First-principles data

- vanadium tantalum niobium carbide (VTa$_3$NbC$_5$) (space group R3m, no. 160): N12 D(E) averaged from about 0.4 eV below to about 0.4 eV above E$_F$ 0.398 states/eV per atom
- Ti$_5$Se$_3$S (space group Cm, no. 8): r2SCAN meta-GGA ΔE$_f$ -1.24 eV atom⁻¹
- Pb$_3$Se$_2$S (space group Cmcm, no. 63): DFT (PBEsol) mean atomic volume 27.8 A^3/atom
- RuNi4Al5 (space group P4/mmm), (101) surface, 11.4 Å film: r2SCAN meta-GGA average nearest-neighbour interatomic distance 2.440 Å, vertical distance between the film's topmost and bottommost nuclei 10.72 Å, shortest interatomic distance d$_{min}$ 2.352 Å
- WSnS2Te2 (space group P1): HSE06+D3(BJ) D(E) averaged from about 0.4 eV below to about 0.4 eV above E$_F$ 0.189 states/eV per atom
- Ba2Rh3PdSb4 (space group C222), Cd substituting for Sb (site 2 of 3), 1 in 12: AM05 D(E) averaged from about 0.4 eV below to about 0.4 eV above E$_F$ 0.668 states/eV per atom
- IrRhP4 (space group Pc): rSCAN mean atomic volume 15.2 A^3/atom
- GdPS (space group Pnma), I substituting for S (site 2 of 2), 1 in 16: DFT (PBEsol) (remark: doubtful) total spin moment per cell 112.1 μ_B, maximum atom-resolved spin moment 6.956 μ_B
- barium gold tin sulfide (BaAu$_2$SnS$_4$) (space group I222, no. 23), (010) facet, 11.5 Å thick: r²SCAN+SOC EA 4.30 eV
- argutite (GeO$_2$), Mo atom occupying a Ge lattice site, 1 in every 8 substituted: HSE06 hybrid DFT lattice parameter a 4.440 Å, unit-cell parameter c 2.904 Å, average distance from the dopant site to its 6 nearest neighbors 1.984 Å, ΔV$_{atom}$/V$_{atom}$ 2.912 %
- Y6AuSe5 (space group C2/m), (010) surface, 18.2 Å film: DFT (PBEsol) average nearest-neighbour interatomic distance 2.824 Å, vertical distance between the film's topmost and bottommost nuclei 16.42 Å, shortest interatomic distance d$_{min}$ 2.722 Å
- nickel oxide (NiO$_2$), S atom occupying an O lattice site in a sheet, 1 in every 24 substituted: DFT (PBEsol) substitution energy E$_{sub}$ 1.05 eV
- Cd$_2$ZnS$_2$Se (space group Cm, no. 8), neutral Se vacancy (site 2 of 2), 24 atoms per supercell, pure elements as reference: BEEF-vdW (remark: doubtful: it includes the strain energy of another functional's geometry) ΔE$_f$ 1.72 eV
- DyAgSn intermetallic (space group P6$_3$mc, no. 186), (10-10) facet, 4.1 Å thick: LDA+U+SOC maximum atom-resolved spin moment 4.968 μ_B, maximum absolute m$_{orb}$ over all atomic sites 3.261 μ_B
- ScCu8Sn3 (space group P3m1), neutral Sn vacancy (next to 12 Cu and 4 Sn), 36-atom cell: r2SCAN meta-GGA avg. 1NN radial relaxation around the defect (+ outward, − inward) -0.069 Å, displacement d$_{max}$ of the most displaced host atom 0.404 Å
- Cd$_2$GeAs$_4$ (space group Pnma, no. 62), In atom occupying a Cd lattice site, 1 in every 8 substituted: PET-MAD-S 1.6 (machine-learned potential) substitution energy E$_{sub}$ 0.15 eV